Computed values

Task: estimate the r²SCAN+rVV10 result for polar orthorhombic (Pca21) ZrO2 with Gd on 6.25% of the cation sites, Ga on 6.25% of the cation sites and compensating vacancies on 3.12% of the O sites (stress-free, one quasi-random Zr28Gd2Ga2O62 cell, uniform polarization reversal through the tetragonal structure) (remark: not checked against measurements; the reversed state isn't stable).
Answer: barrier to reach the tetragonal phase 1.7 meV per formula unit

Task: estimate the HSE06 on r²SCAN+rVV10 geometries result for Al/Ta co-substituted Pca2₁ Hf0.5Zr0.5O2 (Al on 12.5% of cation sites, Ta on 12.5% of cation sites) (cell relaxed to zero stress, single Hf12Zr12Al4Ta4O64 SQS, all units switched together via the tetragonal structure) (remark: not checked against measurements; the tetragonal structure is distorted; the reversed state isn't stable).
Answer: barrier to reach the tetragonal phase 30.7 meV per formula unit